Computed values

r2SCAN+rVV10 gives the reaction O-SiCl3* + H2O → O-SiCl2(OH)* + HCl (co-reactant's ligand exchange; following O-H* + SiCl4 → O-SiCl3* + HCl; the grafted Si is bonded to one O of the surface) on α-cristobalite SiO2(101) with 4.9 Q3 silanols (single Si-OH) per nm² (cell cross-section 1.63 nm² parallel to the surface) a Bader charge of the reacting Si atom at the transition state of 3.17 e and a Bader charge of the reacting Cl atom at the transition state of -0.70 e.